Task: estimate the r2SCAN result for a neutral In vacancy in Na12Mg2In8Ge2Se5S19 (Pm).
Answer: vacancy-induced change in total magnetic moment 0.00 μB

Task: estimate the r2SCAN result for a neutral missing Mn atom (VMn) in MnSi4Y2 (Amm2).
Answer: vacancy-induced change in total magnetic moment 2.64 μB

Task: estimate the r2SCAN result for a neutral La vacancy in LiLa4Au2As8 (P1).
Answer: vacancy-induced change in total magnetic moment 0.00 μB

Q: What does r2SCAN+rVV10 give for a neutral missing Br atom (VBr) in AsBa4BrTe2 (R-3m)?
A: The vacancy-induced change in total magnetic moment is 1 μB.

Task: estimate the r2SCAN+rVV10 result for a neutral Ag vacancy in Ca2AgSb (Fm-3m).
Answer: vacancy-induced change in total magnetic moment 0.00 μB

Q: What does r2SCAN give for a neutral missing Ni atom (VNi) in Ni3Y (P-4m2)?
A: The vacancy-induced change in total magnetic moment is -0.58 μB.

Q: What does r2SCAN give for a neutral missing Ti atom (VTi) in O25Ti12 (C2/m)?
A: The vacancy-induced change in total magnetic moment is 2 μB.

Task: estimate the r2SCAN result for a neutral missing Al atom (VAl) in AlC3Y3 (Pnma) (remark: unsure).
Answer: vacancy-induced change in total magnetic moment 0.00 μB

Task: estimate the r2SCAN result for a neutral missing O atom (VO) in Ba5Nb5O14 (P2/m).
Answer: vacancy-induced change in total magnetic moment 0.28 μB

Q: What does r2SCAN give for a neutral S vacancy in Ba2Cu2HfS5 (C2/m)?
A: The vacancy-induced change in total magnetic moment is 0.00 μB.

Q: What does r2SCAN+U give for a neutral missing O atom (VO) in AlBNiO4 (Pnma)?
A: The vacancy-induced change in total magnetic moment is 0.00 μB.

Task: estimate the r2SCAN result for a neutral Bi vacancy in Bi2ZrO4Se (P4/mmm) (remark: unsure).
Answer: vacancy-induced change in total magnetic moment 0.00 μB

Task: estimate the r2SCAN result for a neutral missing In atom (VIn) in InNNb2 (P63/mmc).
Answer: vacancy-induced change in total magnetic moment 0.00 μB

Task: estimate the PBEsol result for a neutral N vacancy in Zr13Nb3N16 (Pm-3m).
Answer: vacancy-induced change in total magnetic moment 0.00 μB

Q: What does r2SCANh give for a neutral missing Ni atom (VNi) in half-Heusler hafnium nickel stannide?
A: The vacancy-induced change in total magnetic moment is 0.00 μB.

Task: estimate the r2SCAN result for a neutral missing Bi atom (VBi) in bismuth oxyselenide (I4/mmm).
Answer: vacancy-induced change in total magnetic moment 0.00 μB